HSE06 + SOC run on CaO2 (calcium peroxide) (C2/c, no. 15), free carriers (electrons) finished: highest power factor over relaxation time (300 K) = 17 ×10¹⁰ W/(m K² s), highest power factor over relaxation time (600 K) = 39 ×10¹⁰ W/(m K² s), highest power factor over relaxation time (900 K) = 57 ×10¹⁰ W/(m K² s)
DFT (r2SCAN) run on Ba2Nb2O7 (C2/m, no. 12) finished: energy above hull = 105 meV/atom, cohesive energy = 6.43 eV/atom, density = 4.23 g/cm³
r²SCAN+rVV10 run on As3Cd2PSn2 (C2, no. 5), at a temperature of 300 K finished: frequency below which heat is carried in 100 nm grains (50%) = 43 cm-1, frequency below which heat is carried in 100 nm grains (90%) = 108 cm-1
HSE06 + SOC run on BaO3Sn2 (C2/c, no. 15), holes finished: Seebeck coefficient at 300 K (doping 1e+18 per cm³) = 544 μV/K, Seebeck coefficient at 300 K (doping 1e+19 per cm³) = 346 μV/K, Seebeck coefficient at 300 K (doping 1e+20 per cm³) = 154 μV/K, Seebeck coefficient at 300 K (doping 1e+21 per cm³) = 33 μV/K
DFT (r2SCAN) run on baghdadite (Ca3O9Si2Zr) finished: strongest infrared line = 856 cm-1, strongest infrared line's intensity = 693 km/mol, total infrared intensity = 11561 km/mol, highest polar longitudinal frequency = 1090 cm-1
PBEsol + SOC run on Y3SnC (Pm-3m) finished: phonon energy below which half of the resistivity at 77 K lies = 15 meV
PBEsol+U run on double perovskite La2NiO6Ru finished: highest polar longitudinal frequency = 653 cm-1
DFT (r2SCAN) run on B2Ge2O5 (P1, no. 1), at a temperature of 600 K finished: frequency below which heat is carried (50%) = 41 cm-1, frequency below which heat is carried (90%) = 162 cm-1
DFT (r2SCAN) run on Ca3MgO4 (Cmmm), at 300 K finished: frequency below which heat is carried (50%) = 93 cm-1, frequency below which heat is carried (90%) = 316 cm-1
DFT (r2SCAN) run on O11P2W2 (Pnma, no. 62) finished: mean phonon frequency (W) = 197 cm-1, mean phonon frequency (P) = 651 cm-1, mean phonon frequency (O) = 516 cm-1
r²SCAN + SOC run on Ba2Ag2ZnO2Se2 (Cmce), holes finished: Seebeck coefficient at 900 K (doping 1e+18 per cm³) = 681 μV/K, Seebeck coefficient at 900 K (doping 1e+19 per cm³) = 484 μV/K, Seebeck coefficient at 900 K (doping 1e+20 per cm³) = 291 μV/K, Seebeck coefficient at 900 K (doping 1e+21 per cm³) = 124 μV/K
HSE06 + SOC run on B4MoY (Pbam, no. 55), free carriers (electrons) finished: Seebeck coefficient at 300 K (doping 1e+18 per cm³) = -562 μV/K, Seebeck coefficient at 300 K (doping 1e+19 per cm³) = -367 μV/K, Seebeck coefficient at 300 K (doping 1e+20 per cm³) = -189 μV/K, Seebeck coefficient at 300 K (doping 1e+21 per cm³) = -68 μV/K